DFT results

the fourth transition state in the aqueous cleavage of the Si-N bond of Si(NH2)3-NH2 (a cluster model of silicon nitride) by H3PO4 with H3O⁺, 3 further explicit waters, etchant at 1 mol/L, its parts already together, associative path; at this point: 2 H transfers
functional: ωB97M-V/SMD//B3LYP-D4
WBI(Si–N_leaving): 0.47
net atomic charge of the leaving N from IAO population analysis: -0.76 e

one Zr atom on free-standing monolayer 1H-MoSe2 with O in place of one Se of the upper face
functional: RPBE on r2SCAN+rVV10 geometries
remark: not checked against measurements; the top is a crossing of two electronic states; the highest hop lies on one face, not in the crossing; a lower state that displaces an atom of the sheet isn't counted
penetration barrier through the sheet from the most stable site: 1.63 eV

amorphous SiO₂ terminated with 2.1 OSiMe3 and 2.1 OH per nm², C atom (in C4H8O; bonded to 2 H and 2 C; one of 2 alike) of reacted butanal (turned into C5H11O (with CH3 from the slab, on Si)), areal coverage of 0.69 per square nanometer
functional: r2SCAN ΔSCF on r2SCAN+rVV10 geometries
remark: not checked against measurements; one small patch, and a learned potential made the glass; the surface is metastable, as it has a lower form; other products may be lower
core-level C 1s binding-energy shift (relative to C bonded to 2 H and 2 C in gaseous butanal, a mean over 2 such atoms): -1.70 eV
initial-state part of the C 1s shift (relative to C bonded to 2 H and 2 C in gaseous butanal, a mean over 2 such atoms): -0.70 eV
final-state (screening) part of the C 1s shift (relative to C bonded to 2 H and 2 C in gaseous butanal, a mean over 2 such atoms): -1.00 eV

amorphous InGaO_x (In/Ga = 1/5), O atom (neighbours Ga at 1.91 Å (which has 5 O), In at 2.12 Å (6 O), In at 2.13 Å (5 O); 2.78 Å from the defect) at an O vacancy (charge 0; the missing O was bonded to 1 In and 2 Ga; nearest metals In at 1.5 Å, Ga at 1.8 Å, Ga at 2.5 Å, Ga at 3.4 Å and Ga at 3.7 Å), spectral broadening 1 eV, measured ZnO peak used as the energy calibration standard
functional: r2SCAN with half a core hole
remark: such values missed their lab check; a learned potential made the glass
O K-edge absorption onset at a cross section of 0.25 Mb: 531.43 eV
O K-edge XAS intensity-weighted average energy (IWAE, 528–548 eV): 538.72 eV
X-ray absorption peak energy Ep (O K edge, 1st of 4 peaks): 533.2 eV
energy of the 2nd of 4 peaks in the O K-edge XANES: 535.5 eV
energy of the 3rd of 4 peaks in the O K-edge XAS spectrum: 539.0 eV
O K-edge NEXAFS peak position (4th of 4): 543.1 eV

germanium-I, C–S complex (C_Ge–S_Ge), at the measured lattice, charge +1, spin 1/2, about C3v symmetry, nucleus: Ge with 1 C at 2.00 Å and 3 Ge at 2.46 to 2.50 Å, 2.0 Å from the atom with the most spin, mean of 3 alike
functional: HSE06
remark: the isotropic part lacks core polarization
smallest-magnitude principal value of the ⁷³Ge hyperfine tensor: 11.4 MHz
⁷³Ge A-tensor principal component (second largest in magnitude): 12.9 MHz
germanium-73 hyperfine interaction along the principal axis of strongest coupling: 13.2 MHz

uncovered (111) face of In₂O₃ in its bixbyite form, surface O atom (bonded to O and 2 In; 0.2 Å below the adsorbate-free surface's top heavy atom) beside reacted F2 (split into 2 × F (on In)), areal coverage of 0.56 per square nanometer
functional: HSE06 ΔSCF on r2SCAN+rVV10 geometries
remark: its lab check passed, but had no case like this; other products may be lower; less sure, as electrons probably drifted into a level that the hole pulls down
O 1s BE (vs. E_vac of the adsorbate-free surface, one-point calibration to experiment): 537.17 eV
oxygen 1s core-electron binding energy shift (ΔCEBE) from the same level in the substrate: 2.27 eV

monoclinic hafnia [P2₁/c], C–Si complex (C_O–Si_Hf), at the O site with 4 Hf neighbors (average distance 2.20 Å), spin moment 0 μB in the +2 charge state and 1 μB in the +1 charge state, with the +2 charge state in a metastable structure
functional: HISS
remark: it has rearranged away from the named sites; one charge is never the lowest (negative U); such values missed their lab check
PL FWHM (0 K, electron capture, initial charge +2): 0.57 eV

Pca2₁ HfO₂ with Si on 6.25% and Sn on 6.25% of the cation sites, σ = 0, single SQS configuration, Hf₂₈Si₂Sn₂O₆₄
functional: PBEsol
remark: not checked against measurements; the polar phase is strongly distorted; uncertain, as one strain is very soft
Hill-averaged bulk modulus: 136 GPa
Hill-averaged shear modulus: 59 GPa

boron nitride [F4̄3m], N antisite on the B site (N_B), net magnetization 1 μB (q = -1), 0 μB (q = -2), metastable geometry for q = -2
functional: DD-r2SCAN
remark: such barriers missed their lab check, and real ones can be far lower
classical activation energy for electron capture at charge -1, from the CC diagram: 0.00 eV
Marcus barrier height for electron trapping at the defect with charge -1: 0.00 eV

unsupported (101) thin film of I41/amd anatase TiO₂ with a thickness of 6 metal-atom layers, p(2×1), clean surfaces, 1 Y on Ti sites plus 1 H interstitial per 39 Å², dopants one cation layer below the surface
functional: one-shot HSE06 on r2SCAN+rVV10 orbitals and geometries
remark: not checked against measurements
solution energy (taking up bixbyite Y2O3 and H2O and giving off rutile TiO2): 0.617 eV per Y

rock-salt magnesium oxide, Ti at the Mg position (Ti_Mg), defect charge +1, spin moment 1 μB, 1×10²⁰ defects per cm³, phonon-electron scattering not included
functional: r2SCAN + T-matrix and Boltzmann transport
remark: this method missed its lab check on dopants that give free carriers; the defect's scattering is probably a little low; leaves out scattering by the defect's spin or reorientation
relative lowering of the 300 K lattice thermal conductivity: 11 %
increase in thermal resistivity at 300 K: 2.2 m K/kW

reaction Hf(CH3O)(MeCp)2(CH3)* → Hf(MeCp)2(CH3)* + CH3O* on Hf/N-terminated HfN(100)
functional: RPBE//rev-vdW-DF2
TS energy vs. gas-phase reactant: 1.39 eV